Computed values

Oxygen incorporated on the nitrogen sublattice in orthorhombic KCNS (1-in-8 replacement) was studied in PBEsol, where its substitution energy E$_{sub}$ equals -0.68 eV.
Within r2SCAN, a neutral Zr-on-Hf antisite in HfZr2TiN4 (space group Pmm2) (32-atom cell) is found to have an average DOS within approximately ±0.4 eV of the Fermi level of 0.346 states/eV per atom.
S substituting for Cl (site 1 of 3) in K6Cl5Br (space group C2/m) (10% S) was studied in PBEsol, where its unit-cell edge length a equals 23.37 Å, its unit-cell parameter b equals 4.445 Å, its cell length c equals 7.702 Å, its doped-site bond distance d$_{avg}$, averaged over the 6 nearest neighbours equals 3.179 Å and its per-atom volume change ΔV/V$_{0}$ equals 0.734 %.
RbNaHI (space group P4mm) was studied in PBE+D3(BJ), where its theoretical direct band gap equals 3.622 eV.
Within LDA, antimony incorporated on the selenium sublattice in defect chalcopyrite HgGa$_{2}$Se$_{4}$ (space group I-4) (1-in-20 replacement) is found to have a total spin magnetic moment of the cell of 1 μB and a maximum local spin moment of 0.231 μB.
Within PET-OMat-S+D3(BJ) (machine-learned potential), Re$_{3}$Te$_{2}$Se$_{2}$Br (space group P-1) is found to have a lowest Γ-point phonon frequency excluding acoustic modes (imaginary reported as negative) of 41.89 cm⁻¹.
Within PBE+D3, bismuth incorporated on the tin sublattice (site 2 of 3) in CdSn$_{5}$O$_{6}$ (space group Pmm2) (1-in-10 replacement) is found to have an average DOS within approximately ±0.4 eV of the Fermi level of 0.134 states/eV per atom.
Within PBE, NbVP$_{2}$ (space group Imm2) is found to have an average v$_{F}$ of 2.467 10⁵ m/s, a Voigt–Reuss–Hill shear modulus of 108.6 GPa, a VRH Young's modulus of 271.6 GPa, a Voigt-Reuss-Hill Poisson ratio ν$_{VRH}$ of 0.250, a polycrystalline longitudinal elastic wave velocity v$_{l}$ of 7.489 km s⁻¹ and a shear sound speed (polycrystalline) of 4.322 km s⁻¹.
HfTi2ZrO8 (space group P422) was studied in SevenNet-l3i5 (machine-learned potential), where its E$_{form}$ equals -3.20 eV/atom.
a La$_{2}$WO$_{6}$(11-20) slab (space group R-3) (thickness t = 9.6 Å) was studied in HSE06@PBE, where its electron affinity (EA) equals 2.20 eV.
A neutral selenium-on-cadmium antisite in Pd$_{5}$CdSe (space group P4/mmm) (supercell size: 28 atoms, reference: pure elements) was studied in r2SCAN (remark: doubtful: it includes the strain energy of another functional's geometry), where its ΔE$_{f}$ equals 1.76 eV.
an YCuOTe(11-20) slab (space group P3m1) (thickness t = 8.0 Å) was studied in PBE+U, where its electron affinity (EA) equals 2.54 eV.
Within r2SCAN, cadmium incorporated on the indium sublattice (site 4 of 4) in ordered In$_{0.8}$Ga$_{0.2}$As (space group Cm) (1-in-12 replacement) is found to have a unit-cell edge length a of 7.374 Å, a unit-cell parameter b of 4.262 Å, a cell length c of 17.54 Å, a doped-site bond distance d$_{avg}$, averaged over the 4 nearest neighbours of 2.624 Å and a per-atom volume change ΔV/V$_{0}$ of -0.285 %.
Within r2SCAN, an AlNO$_{4}$(100) slab (space group P2$_{1}$) (thickness t = 11.6 Å) is found to have an ionization potential (IP) of 7.72 eV.
Within WC, a neutral As-on-Ga antisite in GaAl2As3 (space group C2/m) (30-atom cell) is found to have an average DOS within approximately ±0.4 eV of the Fermi level of 0.404 states/eV per atom.
A Br-for-S substitution (Br_S) (next to 3 V) in WVS4 (space group P-6m2) (x_Br = 25%) was studied in PBE+D3(BJ), where its unit-cell edge length a equals 3.176 Å, its cell length c equals 12.25 Å, its doped-site bond distance d$_{avg}$, averaged over the 3 nearest neighbours equals 2.507 Å and its per-atom volume change ΔV/V$_{0}$ equals 5.344 %.
The (110) surface of SrH2 (space group Fm-3m) (10.4 Å film) was studied in HSE06@PBE, where its theoretical energy band gap equals 2.41 eV.
Hf$_{4}$ZrAl$_{3}$ (space group P-6m2) was studied in SevenNet-0 (machine-learned potential), where its E$_{form}$ equals -0.25 eV/atom.
a TaNb$_{5}$P$_{6}$(010) slab (space group Imm2) (thickness t = 15.1 Å) was studied in r2SCAN, where its theoretical energy band gap equals 0.00 eV.
ordered ZnIn$_{0.5}$Ga$_{0.5}$AlO$_{4}$ (space group C2/m) was studied in PBEsol, where its average bond length from In to its 6 closest atoms equals 2.123 Å and its average bond length from Ga to its 6 closest atoms equals 2.002 Å.
Cs$_{4}$Au$_{7}$Sn$_{2}$ (space group R-3m) was studied in PBE+D3(BJ), where its average DOS within approximately ±0.4 eV of the Fermi level equals 0.255 states/eV per atom.
Within PBE, Ag2PdSn (space group Pmmn) (remark: doubtful: it includes the strain energy of another functional's geometry) is found to have an E$_{form}$ of -0.14 eV/atom.
rock-salt AlAs (space group Fm-3m) was studied in PBEsol (remark: doubtful), where its average DOS within approximately ±0.4 eV of the Fermi level equals 0.331 states/eV per atom.
InBr3 (space group C2/m) was studied in r2SCAN+D3(BJ), where its direction-averaged hole mass m$_{h}$ (harmonic mean) equals 1.583 m_0.
Within PBE, a Zr$_{3}$Ga$_{2}$(100) slab (space group P4/mbm) (thickness t = 3.6 Å) is found to have a work function of 3.38 eV.
A 2D slab of MoReSe$_{2}$S$_{2}$ was studied in PET-MAD-S 1.6 (machine-learned potential), where its mixing energy relative to isostructural MoReS$_{4}$ and MoReSe$_{4}$ sheets equals -2.853 meV per atom.
a WVO$_{4}$(100) slab (space group Cmmm) (thickness t = 9.9 Å) was studied in PBEsol (remark: not the ground state), where its average nearest-neighbor distance equals 1.879 Å, its slab thickness between the outermost nuclei equals 9.122 Å and its shortest interatomic contact equals 1.751 Å.
Within HSE06@PBE, a zinc-blende Si$_{0.5}$Ge$_{0.5}$(110) slab (space group F-43m) (9.9 Å film with H-terminated surfaces) is found to have a theoretical direct band gap of 1.704 eV.
In$_{2}$AlSb$_{3}$ (space group I-4m2) was studied in PET-OMAD-S (machine-learned potential), where its average volume per atom equals 32.6 Å^3/atom.
Within PBEsol, a neutral nitrogen vacancy defect in rock-salt InN (space group Fm-3m) (32-atom simulation cell) is found to have an average outward relaxation of the first-neighbor shell around the defect of 0.017 Å and a largest displacement of a host atom of 0.017 Å.
The (11-20) surface of InGaZnO4 (space group R3m) (6.7 Å film) was studied in LDA (remark: doubtful: it includes the strain energy of another functional's geometry), where its surface formation energy equals 1.38 J/m^2.
Within PBE0@PBE, an AlInGaPSb$_{2}$(110) slab (space group C222$_{1}$) (thickness t = 5.7 Å) is found to have a theoretical direct band gap of 2.026 eV.